Computed values

Formula, Symmetry, System, experiment, Functional, Remark, Surface energy [J/m²]
CoAuSi2, Pmc2_1, "(1 1 0) face, film thickness 9.0 Å", -, GGA-PBE, -, 1.12
ordered ZnS0.6Se0.2Te0.2, Imm2, "(1 0 0) face, film thickness 7.9 Å", -, LAK, doubtful: it includes the strain energy of another functional's geometry, 0.43
Mo, -, "(1 1 1) face, film thickness 4.6 Å", Mo (Im-3m): mean surface energy 1.96 J/m² (solid at melting point), GGA-PBE, -, 2.96
CaMg2Sb2, P-3m1, "(0001) face, film thickness 7.5 Å", -, PET-MAD-S 1.6 (machine-learned potential), -, 0.59
Al5InN6, C2/m, "(010) surface, 4.4 Å film", -, LDA, doubtful: it includes the strain energy of another functional's geometry, 3.84
Ni3In2Bi2, C2/m, "(0 0 1) face, film thickness 5.1 Å", -, r²SCAN, -, 0.41
B2 KCl, -, "(1 1 0) face, film thickness 10.6 Å", KCl (Fm-3m): mean surface energy 0.11 J/m² (298 K), GGA-PBEsol, -, 0.21
CsKS, F-43m, "(1 1 0) face, film thickness 8.2 Å", -, PBE+D3(BJ), doubtful: it includes the strain energy of another functional's geometry, 0.29
ordered Ga0.4Al0.6Sb, Cm, "(0 1 0) face, film thickness 4.4 Å", -, PET-OMat-S (machine-learned potential), -, 0.43
ordered W0.5Mo0.5Si2, C2/m, "(1 0 0) face, film thickness 7.9 Å", -, SevenNet-0 (machine-learned potential), -, 1.23
TaCu, R-3m, "(11-20) face, film thickness 9.7 Å", -, MACE-MPA-0 (machine-learned potential), -, 1.83
CaMn5S6, C2/m, "(1 0 0) face, film thickness 16.6 Å", -, SevenNet-l3i5 (machine-learned potential), not the ground state, 0.47